{"formula": "IrAl", "sg": "Pm-3m", "case": "antisite disorder, long-range order parameter 0.51, where 1 is ordered and 0 random", "xc": "LDA on PBEsol geometries", "remark": "the lattice partly rebuilt itself on relaxing; a cell changed shape, which a film might not allow; not fully relaxed", "density of states at the Fermi level [states/(eV atom)]": 0.42, "energy per atom relative to the perfect crystal [eV atom⁻¹]": 0.375}
{"formula": "Al", "sg": "Fm-3m", "case": "randomly placed interstitial O atoms, 2.9 per 100 lattice sites", "xc": "r2SCAN on PBEsol geometries", "density of states at the Fermi level [states/(eV atom)]": 0.36}